Crystal & Symmetry & Theory & Result \\
\hline
tetragonal Rh$_3$ZrY$_4$ & I4/mcm & DFT-r2SCAN & magnetic moment on the zirconium atom 0.09 Bohr magnetons \\
orthorhombic CrAg$_2$BaSe$_4$ & I222 & r²SCAN+rVV10 & magnetic moment on the chromium atom 2.23 Bohr magnetons; magnetic moment on the selenium atom -0.07 Bohr magnetons \\
tetragonal FeWV$_2$ & P4/mmm & DFT-r2SCAN & magnetic moment on the vanadium atom -0.83 Bohr magnetons; magnetic moment on the tungsten atom 0.31 Bohr magnetons; magnetic moment on the iron atom 2.38 Bohr magnetons \\
orthorhombic GaMgBa$_2$ & Cmcm & DFT-r2SCAN & magnetic moment on the barium atom 0.08 Bohr magnetons; magnetic moment on the gallium atom -0.04 Bohr magnetons \\
monoclinic NpLa$_2$Rb$_3$Se$_6$ & C2/m & r²SCAN+rVV10 & magnetic moment on the neptunium atom 3.74 Bohr magnetons \\
orthorhombic OsOF$_5$ (osmium(VII) oxide pentafluoride) & Pnma & r²SCAN+rVV10 & magnetic moment on the osmium atom 0.36 Bohr magnetons; magnetic moment on the oxygen atom -0.08 Bohr magnetons \\
tetragonal Fe$_2$YGeSi & I4mm & DFT-r2SCAN & magnetic moment on the iron atom 2.67 Bohr magnetons; magnetic moment on the germanium atom -0.05 Bohr magnetons; magnetic moment on the silicon atom -0.06 Bohr magnetons \\
triclinic AgB$_2$S$_4$O$_{16}$ & P$\bar{1}$ & DFT-r2SCAN & magnetic moment on the silver atom 0.54 Bohr magnetons \\
tetragonal CoScBN & P4/nmm & DFT-r2SCAN & magnetic moment on the cobalt atom 0.12 Bohr magnetons \\
trigonal CeCrAs$_2$O$_8$ & P$\bar{3}$ & r²SCAN+U & magnetic moment on the cerium atom 0.98 Bohr magnetons; magnetic moment on the chromium atom 2.42 Bohr magnetons \\
Tl3Mn2HfTe6 & C2/m & r²SCAN+rVV10 & magnetic moment on the manganese atom 4.37 Bohr magnetons; magnetic moment on the hafnium atom 0.08 Bohr magnetons \\
rhombohedral Ni$_7$Co$_2$Y$_3$ & R$\bar{3}$m & DFT-r2SCAN & magnetic moment on the cobalt atom 1.78 Bohr magnetons \\
tetragonal Fe$_3$Ta$_2$Y & P4/mmm & DFT-r2SCAN & magnetic moment on the yttrium atom -0.14 Bohr magnetons; magnetic moment on the tantalum atom -0.05 Bohr magnetons \\
monoclinic CuUSb$_2$ & P2$_1$/m & DFT-r2SCAN & magnetic moment on the uranium atom 2.56 Bohr magnetons \\
Ac2PuN4 & I4/mmm & DFT-r2SCAN & magnetic moment on the plutonium atom 2.23 Bohr magnetons \\
orthorhombic MnSeAt & Pmmn & r²SCAN+rVV10 & magnetic moment on the manganese atom 3.99 Bohr magnetons; magnetic moment on the selenium atom -0.12 Bohr magnetons; magnetic moment on the astatine atom -0.07 Bohr magnetons \\